Boltzmann equation in PET-MAD, on a structure that the potential relaxed and DFT didn't predicts that Al2WO6 in P-31m, #162 (temperature: 300) has a share of the lattice thermal conductivity that is tunnelling between modes at 300 K by the Boltzmann equation in a learned potential of 2 %, a share of the heat-carrying phonons' scattering that is by four-phonon collisions at 300 K by the Boltzmann equation in a learned potential of 2 % and a free path beyond which half of the heat is carried at 300 K by the Boltzmann equation in a learned potential of 42.1 nm. Boltzmann equation in PET-MAD, on a structure that the potential relaxed and DFT didn't predicts that GdFeO3-type BaZrS3 (temperature: 300) has a share of the lattice thermal conductivity that is tunnelling between modes at 300 K by the Boltzmann equation in a learned potential of 21 %, a share of the heat-carrying phonons' scattering that is by four-phonon collisions at 300 K by the Boltzmann equation in a learned potential of 9 % and a free path beyond which half of the heat is carried at 300 K by the Boltzmann equation in a learned potential of 7.0 nm. Boltzmann equation in PET-MAD, on a structure that the potential relaxed and DFT didn't gives CdBeF4 in I41/a (temperature: 300) a share of the lattice thermal conductivity that is tunnelling between modes at 300 K by the Boltzmann equation in a learned potential of 10 %, a share of the heat-carrying phonons' scattering that is by four-phonon collisions at 300 K by the Boltzmann equation in a learned potential of 9 % and a free path beyond which half of the heat is carried at 300 K by the Boltzmann equation in a learned potential of 13.1 nm. Boltzmann equation in PET-MAD, on a structure that the potential relaxed and DFT didn't gives PtHf2Se3S3 in P3m1 (temperature: 300) a share of the lattice thermal conductivity that is tunnelling between modes at 300 K by the Boltzmann equation in a learned potential of 1 %, a share of the heat-carrying phonons' scattering that is by four-phonon collisions at 300 K by the Boltzmann equation in a learned potential of 6 % and a free path beyond which half of the heat is carried at 300 K by the Boltzmann equation in a learned potential of 65.6 nm. Boltzmann equation in PET-MAD, on a structure that the potential relaxed and DFT didn't gives Ge3P2 in C2/m, #12 (temperature: 300) a share of the lattice thermal conductivity that is tunnelling between modes at 300 K by the Boltzmann equation in a learned potential of 1 %, a share of the heat-carrying phonons' scattering that is by four-phonon collisions at 300 K by the Boltzmann equation in a learned potential of 7 % and a free path beyond which half of the heat is carried at 300 K by the Boltzmann equation in a learned potential of 142.8 nm. Boltzmann equation in PET-MAD, on a structure that the potential relaxed and DFT didn't gives La2ZnO2I4 in P-4m2, #115 (temperature: 300) a share of the lattice thermal conductivity that is tunnelling between modes at 300 K by the Boltzmann equation in a learned potential of 3 %, a share of the heat-carrying phonons' scattering that is by four-phonon collisions at 300 K by the Boltzmann equation in a learned potential of 12 % and a free path beyond which half of the heat is carried at 300 K by the Boltzmann equation in a learned potential of 14.7 nm. Boltzmann equation in PET-MAD, on a structure that the potential relaxed and DFT didn't predicts that Cs2NiSb2 in Cmcm, #63 (temperature: 300) has a share of the lattice thermal conductivity that is tunnelling between modes at 300 K by the Boltzmann equation in a learned potential of 12 %, a share of the heat-carrying phonons' scattering that is by four-phonon collisions at 300 K by the Boltzmann equation in a learned potential of 27 % and a free path beyond which half of the heat is carried at 300 K by the Boltzmann equation in a learned potential of 11.4 nm. Boltzmann equation in PET-MAD, on a structure that the potential relaxed and DFT didn't gives LiBaScO3 in Cmcm, #63 (temperature: 300) a share of the lattice thermal conductivity that is tunnelling between modes at 300 K by the Boltzmann equation in a learned potential of 6 %, a share of the heat-carrying phonons' scattering that is by four-phonon collisions at 300 K by the Boltzmann equation in a learned potential of 7 % and a free path beyond which half of the heat is carried at 300 K by the Boltzmann equation in a learned potential of 14.2 nm. Boltzmann equation in PET-MAD, on a structure that the potential relaxed and DFT didn't gives CsPN2 in C2/c, #15 (temperature: 300) a share of the lattice thermal conductivity that is tunnelling between modes at 300 K by the Boltzmann equation in a learned potential of 2 %, a share of the heat-carrying phonons' scattering that is by four-phonon collisions at 300 K by the Boltzmann equation in a learned potential of 20 % and a free path beyond which half of the heat is carried at 300 K by the Boltzmann equation in a learned potential of 23.8 nm. Boltzmann equation in PET-MAD, on a structure that the potential relaxed and DFT didn't predicts that chalcopyrite AgGaSe2 (temperature: 300) has a share of the lattice thermal conductivity that is tunnelling between modes at 300 K by the Boltzmann equation in a learned potential of 13 %, a share of the heat-carrying phonons' scattering that is by four-phonon collisions at 300 K by the Boltzmann equation in a learned potential of 27 % and a free path beyond which half of the heat is carried at 300 K by the Boltzmann equation in a learned potential of 11.7 nm. Boltzmann equation in PET-MAD, on a structure that the potential relaxed and DFT didn't predicts that La2Th3O9 in P-3m1, #164 (temperature: 300) has a share of the lattice thermal conductivity that is tunnelling between modes at 300 K by the Boltzmann equation in a learned potential of 17 %, a share of the heat-carrying phonons' scattering that is by four-phonon collisions at 300 K by the Boltzmann equation in a learned potential of 9 % and a free path beyond which half of the heat is carried at 300 K by the Boltzmann equation in a learned potential of 9.2 nm. Boltzmann equation in PET-MAD, on a structure that the potential relaxed and DFT didn't gives delafossite CuCoO2 in R-3m, #166 (temperature: 300) a share of the lattice thermal conductivity that is tunnelling between modes at 300 K by the Boltzmann equation in a learned potential of 0.0 %, a share of the heat-carrying phonons' scattering that is by four-phonon collisions at 300 K by the Boltzmann equation in a learned potential of 10 % and a free path beyond which half of the heat is carried at 300 K by the Boltzmann equation in a learned potential of 141.6 nm. Boltzmann equation in PET-OMAD, on a structure that the potential relaxed and DFT didn't gives BaBi2S4 in Pnma, #62 (temperature: 300) a share of the lattice thermal conductivity that is tunnelling between modes at 300 K by the Boltzmann equation in a learned potential of 23 %, a share of the heat-carrying phonons' scattering that is by four-phonon collisions at 300 K by the Boltzmann equation in a learned potential of 10 % and a free path beyond which half of the heat is carried at 300 K by the Boltzmann equation in a learned potential of 26.8 nm. Boltzmann equation in PET-MAD, on a structure that the potential relaxed and DFT didn't gives LiBiO3 in R3c (temperature: 300) a share of the lattice thermal conductivity that is tunnelling between modes at 300 K by the Boltzmann equation in a learned potential of 3 %, a share of the heat-carrying phonons' scattering that is by four-phonon collisions at 300 K by the Boltzmann equation in a learned potential of 8 % and a free path beyond which half of the heat is carried at 300 K by the Boltzmann equation in a learned potential of 36.0 nm. Boltzmann equation in PET-MAD, on a structure that the potential relaxed and DFT didn't predicts that Cd2Pt3O8 in R-3m, #166 (temperature: 300) has a share of the lattice thermal conductivity that is tunnelling between modes at 300 K by the Boltzmann equation in a learned potential of 2 %, a share of the heat-carrying phonons' scattering that is by four-phonon collisions at 300 K by the Boltzmann equation in a learned potential of 6 % and a free path beyond which half of the heat is carried at 300 K by the Boltzmann equation in a learned potential of 69.1 nm. Boltzmann equation in PET-MAD, on a structure that the potential relaxed and DFT didn't predicts that SrPtF6 in R-3 (temperature: 300) has a share of the lattice thermal conductivity that is tunnelling between modes at 300 K by the Boltzmann equation in a learned potential of 11 %, a share of the heat-carrying phonons' scattering that is by four-phonon collisions at 300 K by the Boltzmann equation in a learned potential of 18 % and a free path beyond which half of the heat is carried at 300 K by the Boltzmann equation in a learned potential of 6.0 nm. Boltzmann equation in PET-MAD, on a structure that the potential relaxed and DFT didn't predicts that Cs2CaSnO4 in P21/m, #11 (temperature: 300) has a share of the lattice thermal conductivity that is tunnelling between modes at 300 K by the Boltzmann equation in a learned potential of 24 %, a share of the heat-carrying phonons' scattering that is by four-phonon collisions at 300 K by the Boltzmann equation in a learned potential of 11 % and a free path beyond which half of the heat is carried at 300 K by the Boltzmann equation in a learned potential of 5.0 nm. Boltzmann equation in PET-MAD, on a structure that the potential relaxed and DFT didn't predicts that Na3AgO2 in Ibam, #72 (temperature: 300) has a share of the lattice thermal conductivity that is tunnelling between modes at 300 K by the Boltzmann equation in a learned potential of 7 %, a share of the heat-carrying phonons' scattering that is by four-phonon collisions at 300 K by the Boltzmann equation in a learned potential of 8 % and a free path beyond which half of the heat is carried at 300 K by the Boltzmann equation in a learned potential of 22.7 nm. Boltzmann equation in PET-MAD, on a structure that the potential relaxed and DFT didn't predicts that K2SnWO6 in Fm-3m, #225 (temperature: 300, grain: 20) has a share of the lattice thermal conductivity that is tunnelling between modes at 300 K by the Boltzmann equation in a learned potential of 3 %, a share of the heat-carrying phonons' scattering that is by four-phonon collisions at 300 K by the Boltzmann equation in a learned potential of 8 %, a free path beyond which half of the heat is carried at 300 K by the Boltzmann equation in a learned potential of 31.6 nm and a mean lattice thermal conductivity in grains of 20 nm at 300 K by the Boltzmann equation in a learned potential of 6.97 W/(m K). Boltzmann equation in PET-MAD, on a structure that the potential relaxed and DFT didn't gives Y2O2Te in I4/mmm, #139 (temperature: 300) a share of the lattice thermal conductivity that is tunnelling between modes at 300 K by the Boltzmann equation in a learned potential of 1 %, a share of the heat-carrying phonons' scattering that is by four-phonon collisions at 300 K by the Boltzmann equation in a learned potential of 12 % and a free path beyond which half of the heat is carried at 300 K by the Boltzmann equation in a learned potential of 19.0 nm. Boltzmann equation in PET-MAD, on a structure that the potential relaxed and DFT didn't predicts that Ca2HgF6 in P-3m1 (temperature: 300) has a share of the lattice thermal conductivity that is tunnelling between modes at 300 K by the Boltzmann equation in a learned potential of 26 %, a share of the heat-carrying phonons' scattering that is by four-phonon collisions at 300 K by the Boltzmann equation in a learned potential of 9 % and a free path beyond which half of the heat is carried at 300 K by the Boltzmann equation in a learned potential of 4.3 nm. Boltzmann equation in PET-MAD, on a structure that the potential relaxed and DFT didn't predicts that PbZrSe3 in Pnma, #62 (temperature: 300) has a share of the lattice thermal conductivity that is tunnelling between modes at 300 K by the Boltzmann equation in a learned potential of 40 %, a share of the heat-carrying phonons' scattering that is by four-phonon collisions at 300 K by the Boltzmann equation in a learned potential of 16 % and a free path beyond which half of the heat is carried at 300 K by the Boltzmann equation in a learned potential of 1.9 nm. Boltzmann equation in PET-MAD, on a structure that the potential relaxed and DFT didn't gives Cu4TiS4 in P-43m, #215 (temperature: 300) a share of the lattice thermal conductivity that is tunnelling between modes at 300 K by the Boltzmann equation in a learned potential of 4 %, a share of the heat-carrying phonons' scattering that is by four-phonon collisions at 300 K by the Boltzmann equation in a learned potential of 22 %, a free path beyond which half of the heat is carried at 300 K by the Boltzmann equation in a learned potential of 81.7 nm, a lattice thermal conductivity along a at 300 K by the Boltzmann equation in a learned potential of 3.59 W/(m K), a lattice thermal conductivity along b at 300 K by the Boltzmann equation in a learned potential of 3.59 W/(m K) and a lattice thermal conductivity along c at 300 K by the Boltzmann equation in a learned potential of 3.59 W/(m K). Boltzmann equation in PET-MAD, on a structure that the potential relaxed and DFT didn't predicts that LuOI in P4/nmm, #129 (temperature: 300) has a share of the lattice thermal conductivity that is tunnelling between modes at 300 K by the Boltzmann equation in a learned potential of 2 %, a share of the heat-carrying phonons' scattering that is by four-phonon collisions at 300 K by the Boltzmann equation in a learned potential of 8 % and a free path beyond which half of the heat is carried at 300 K by the Boltzmann equation in a learned potential of 14.6 nm. Boltzmann equation in PET-MAD, on a structure that the potential relaxed and DFT didn't predicts that LaSBr in P21/c, #14 (temperature: 300) has a share of the lattice thermal conductivity that is tunnelling between modes at 300 K by the Boltzmann equation in a learned potential of 10 %, a share of the heat-carrying phonons' scattering that is by four-phonon collisions at 300 K by the Boltzmann equation in a learned potential of 8 % and a free path beyond which half of the heat is carried at 300 K by the Boltzmann equation in a learned potential of 6.3 nm. Boltzmann equation in PET-OMat, on a structure that the potential relaxed and DFT didn't predicts that CsAg3Dy2S5 in Cmcm, #63 (temperature: 300) has a share of the lattice thermal conductivity that is tunnelling between modes at 300 K by the Boltzmann equation in a learned potential of 21 %, a share of the heat-carrying phonons' scattering that is by four-phonon collisions at 300 K by the Boltzmann equation in a learned potential of 15 % and a free path beyond which half of the heat is carried at 300 K by the Boltzmann equation in a learned potential of 22.1 nm. Boltzmann equation in PET-MAD, on a structure that the potential relaxed and DFT didn't gives spinel CdSc2S4 (temperature: 300, grain: 50) a share of the lattice thermal conductivity that is tunnelling between modes at 300 K by the Boltzmann equation in a learned potential of 4 %, a share of the heat-carrying phonons' scattering that is by four-phonon collisions at 300 K by the Boltzmann equation in a learned potential of 5 %, a free path beyond which half of the heat is carried at 300 K by the Boltzmann equation in a learned potential of 91.0 nm and a mean lattice thermal conductivity in grains of 50 nm at 300 K by the Boltzmann equation in a learned potential of 3.08 W/(m K). Boltzmann equation in PET-MAD, on a structure that the potential relaxed and DFT didn't predicts that BaSc2S4 in Pmma (temperature: 300) has a share of the lattice thermal conductivity that is tunnelling between modes at 300 K by the Boltzmann equation in a learned potential of 4 %, a share of the heat-carrying phonons' scattering that is by four-phonon collisions at 300 K by the Boltzmann equation in a learned potential of 5 % and a free path beyond which half of the heat is carried at 300 K by the Boltzmann equation in a learned potential of 16.6 nm. Boltzmann equation in PET-MAD, on a structure that the potential relaxed and DFT didn't predicts that Bi2MgHfO6 in P21/c (temperature: 300) has a share of the lattice thermal conductivity that is tunnelling between modes at 300 K by the Boltzmann equation in a learned potential of 33 %, a share of the heat-carrying phonons' scattering that is by four-phonon collisions at 300 K by the Boltzmann equation in a learned potential of 19 % and a free path beyond which half of the heat is carried at 300 K by the Boltzmann equation in a learned potential of 3.5 nm. Boltzmann equation in PET-MAD, on a structure that the potential relaxed and DFT didn't predicts that La2NBr2Cl in Ibam (temperature: 300) has a share of the lattice thermal conductivity that is tunnelling between modes at 300 K by the Boltzmann equation in a learned potential of 11 %, a share of the heat-carrying phonons' scattering that is by four-phonon collisions at 300 K by the Boltzmann equation in a learned potential of 8 % and a free path beyond which half of the heat is carried at 300 K by the Boltzmann equation in a learned potential of 4.5 nm. Boltzmann equation in PET-MAD, on a structure that the potential relaxed and DFT didn't gives CdSeO3 in Pnma, #62 (temperature: 300) a share of the lattice thermal conductivity that is tunnelling between modes at 300 K by the Boltzmann equation in a learned potential of 8 %, a share of the heat-carrying phonons' scattering that is by four-phonon collisions at 300 K by the Boltzmann equation in a learned potential of 6 % and a free path beyond which half of the heat is carried at 300 K by the Boltzmann equation in a learned potential of 17.7 nm. Boltzmann equation in PET-MAD, on a structure that the potential relaxed and DFT didn't gives NaRhO2 in Fd-3m (temperature: 300) a share of the lattice thermal conductivity that is tunnelling between modes at 300 K by the Boltzmann equation in a learned potential of 2 %, a share of the heat-carrying phonons' scattering that is by four-phonon collisions at 300 K by the Boltzmann equation in a learned potential of 9 % and a free path beyond which half of the heat is carried at 300 K by the Boltzmann equation in a learned potential of 111.3 nm.